Calculated properties

## Ag4 As1 Ir1 Pt3 in #38
r²SCAN+rVV10 results
smallest principal plasma frequency: 4.73 eV
intraband plasma frequency maximised over crystal directions: 5.64 eV
plasma frequency along the a axis: 5.64 eV
b-axis plasma frequency: 5.12 eV
unscreened plasma frequency along c: 4.73 eV
root-mean-square band velocity at E_F: 6.48 10⁵ m/s

## Bi1 Nd2 O2 in #139
GGA-PBEsol results
smallest principal plasma frequency: 0.24 eV
intraband plasma frequency maximised over crystal directions: 5.25 eV
root-mean-square band velocity at E_F: 10.52 10⁵ m/s
electron mean free path–resistivity product λρ_0: 28.1 10⁻¹⁶ Ω m²
ρ_0λ along the optimal transport axis: 18.8 10⁻¹⁶ Ω m²
spin polarization of the current (negative for minority spin): 0.00 %

## rock-salt TaC
r²SCAN results
smallest principal plasma frequency: 8.48 eV
intraband plasma frequency maximised over crystal directions: 8.48 eV
plasma frequency along the a axis: 8.48 eV
b-axis plasma frequency: 8.48 eV
unscreened plasma frequency along c: 8.48 eV
root-mean-square band velocity at E_F: 10.10 10⁵ m/s

## Al6 C9 Hf5 in #166
r²SCAN results
smallest principal plasma frequency: 0.47 eV
intraband plasma frequency maximised over crystal directions: 4.62 eV
plasma frequency along the a axis: 4.62 eV
b-axis plasma frequency: 4.62 eV
unscreened plasma frequency along c: 0.47 eV
root-mean-square band velocity at E_F: 8.76 10⁵ m/s

## Cr4 Na7 O8 in #164
r²SCAN results
smallest principal plasma frequency: 0.05 eV
intraband plasma frequency maximised over crystal directions: 4.02 eV
plasma frequency along the a axis: 4.02 eV
b-axis plasma frequency: 4.02 eV
unscreened plasma frequency along c: 0.05 eV
root-mean-square band velocity at E_F: 9.70 10⁵ m/s

## N1 O2 Ti2 in #12
r²SCAN results
smallest principal plasma frequency: 2.12 eV
intraband plasma frequency maximised over crystal directions: 3.88 eV
plasma frequency along the a axis: 2.33 eV
b-axis plasma frequency: 3.88 eV
unscreened plasma frequency along c: 3.51 eV
root-mean-square band velocity at E_F: 3.96 10⁵ m/s

## As1 Co1 Na1 in #129
r²SCAN results
smallest principal plasma frequency: 1.54 eV
intraband plasma frequency maximised over crystal directions: 3.21 eV
plasma frequency along the a axis: 3.21 eV
b-axis plasma frequency: 3.21 eV
unscreened plasma frequency along c: 1.54 eV
root-mean-square band velocity at E_F: 2.77 10⁵ m/s

## PtAuInBi in P-6m2
r²SCAN results
smallest principal plasma frequency: 3.65 eV
intraband plasma frequency maximised over crystal directions: 5.97 eV
plasma frequency along the a axis: 5.97 eV
b-axis plasma frequency: 5.97 eV
unscreened plasma frequency along c: 3.65 eV
root-mean-square band velocity at E_F: 7.54 10⁵ m/s

## Ge1 Pd4 Rh4 in #139
r²SCAN results
smallest principal plasma frequency: 4.24 eV
intraband plasma frequency maximised over crystal directions: 5.29 eV
plasma frequency along the a axis: 4.24 eV
b-axis plasma frequency: 4.24 eV
unscreened plasma frequency along c: 5.29 eV
root-mean-square band velocity at E_F: 3.19 10⁵ m/s

## Pd2 Si1 in #189
GGA-PBEsol results
smallest principal plasma frequency: 3.99 eV
intraband plasma frequency maximised over crystal directions: 4.83 eV
plasma frequency along the a axis: 3.99 eV
b-axis plasma frequency: 3.99 eV
unscreened plasma frequency along c: 4.83 eV
root-mean-square band velocity at E_F: 7.04 10⁵ m/s

## C1 In2 S2 Ta2 in #166
r²SCAN results
smallest principal plasma frequency: 2.57 eV
intraband plasma frequency maximised over crystal directions: 6.85 eV
electron mean free path–resistivity product λρ_0: 14.3 10⁻¹⁶ Ω m²
ρ_0λ along the optimal transport axis: 10.5 10⁻¹⁶ Ω m²
worst-axis ρλ product: 50.6 10⁻¹⁶ Ω m²
root-mean-square band velocity at E_F: 8.77 10⁵ m/s

## Sr4TiTa3O12 in P4/mmm
r²SCAN results
smallest principal plasma frequency: 3.87 eV
intraband plasma frequency maximised over crystal directions: 4.28 eV
plasma frequency along the a axis: 4.28 eV
b-axis plasma frequency: 4.28 eV
unscreened plasma frequency along c: 3.87 eV
root-mean-square band velocity at E_F: 6.18 10⁵ m/s